[PET-OMAD-S (machine-learned potential)] Al4MgGeN6 in Cm, No. 8 (remark: without LO-TO splitting): ω_max(Γ) = 775 1/cm
[DFT (PBE)] Fe2Co3Pt3 in Fmmm, on the lattice of Fe2Co3Ni3: net magnetic moment μ = 1.27 Bohr magnetons per atom
[DFT (PBEsol)] SrBaHf2O6 in P4/mmm (remark: doubtful): hole eff. mass (directional harmonic avg.) = 1.214 m_0
[PBE+D3(BJ)] Al8Te3Se3S2 in P3m1, No. 156: effective mass of electrons = 0.53 m_0
[vdW-DF-cx] titanium aluminide (TiAl) in Pm-3m, No. 221, using the TiCu cell parameters: calculated VBM–CBM gap = 0.00 eV [measured: unstrained TiAl (phase not stated): band gap = 0 eV (metallic, no gap)]
[SCAN] WTaS2Se2 in P3m1, on the lattice of WReS2Se2: density of states within about 0.2 eV of the Fermi energy = 0.437 states/eV per atom
[r2SCAN meta-GGA] ordered KCl0.5Br0.5 in C2/m, No. 12: effective mass of electrons = 0.42 m_0
[rev-vdW-DF2] Ge2BiGaTe5 in P3m1, No. 156, uniaxial ε_[1-100] = +3%, ε⊥ = 0: axial stress under uniaxial loading (tensile positive) = 1.286 GPa
[Stillinger-Weber (force field)] Hg3STe2 in P3m1, No. 156, uniaxial ε_[0001] = +1.5%, ε⊥ = 0 (remark: without LO-TO splitting): ω_max(Γ) = 316 1/cm
[DFT (PBE)] GeSnO3 in Pm-3m, No. 221: G_Hill = 71.74 GPa, VRH Young's modulus = 186.0 GPa, elastic constant C11 = 284.6 GPa, elastic constant C12 = 86.28 GPa, elastic constant C44 = 57.64 GPa
[MS2] Co2Ru in Amm2, No. 38 (remark: doubtful: the cell isn't fully relaxed): net magnetic moment μ = 1.16 Bohr magnetons per atom
[r2SCAN meta-GGA] Nb2TaN3 in P-3m1, No. 164, at 5 GPa: ΔV/V0 = -1.465 %